First-principles data

Crystal, Space group, Case, Method, Remark, Result
Ti2NiPd2, Cm, -, EAM (force field), -, ΘD (elastic) 273.4 K
α-zinc pyrovanadate, -, sheared by +0.75% between the [010] and [100] axes, r2SCAN, -, mean NN distance 1.741 Å; shortest Zn nearest-neighbour distance 1.940 Å; longest Zn bond length in the first coordination shell 2.091 Å
YScSn2, Amm2, -, PBEsol, without LO-TO splitting, highest optical phonon frequency at Γ 203 1/cm
MgZr3N, "Pmmm, No. 47", "-3.6% biaxial strain parallel to (100), zero out-of-plane strain", HSE06, -, N(E) within ~0.2 eV of EF 0.366 states/eV per atom; E_strained − E_unstrained 46.19 meV/atom; direction-averaged in-plane stress σip (positive for tension) -11.86 GPa
MoRh, "P-6m2, No. 187", -, OFR2, -, N(E) within ~0.2 eV of EF 0.932 states/eV per atom; mean Fermi velocity ⟨vF⟩ 4.885 10⁵ m/s
w-boron nitride, "P63mc, No. 186", sheared by +2.25% between the [1-100] and [11-20] axes, MACE-MPA-0+D3(BJ) (machine-learned potential), -, minimum optical phonon frequency ω_min at the Γ point (imaginary modes negative) 484.1 1/cm
ordered CdS0.25Se0.75, "Pm, No. 6", -, LDA, -, calculated energy band gap 0.54 eV
Ta3Mo2WB6, C2, -, HSE06, -, cell volume per atom 10.7 Å3/atom
NbNi2Si3, "P-4m2, No. 115", lattice parameters set to VNi2Si3 values, PBEsol, without LO-TO splitting, highest optical phonon frequency at Γ 420 1/cm
ordered Mg0.5Cd0.25Zn0.25O, "I-42m, No. 121", -, r2SCAN, -, cell volume per atom 12.8 Å3/atom
ordered Hf0.75Zr0.25O2, "P2/m, No. 10", -, r2SCAN+rVV10, -, calculated min. direct gap 4.322 eV
RbNa2P, "Pmmn, No. 59", lattice parameters set to CsNa2P values, PBEsol+D3(BJ), without LO-TO splitting, highest optical phonon frequency at Γ 244 1/cm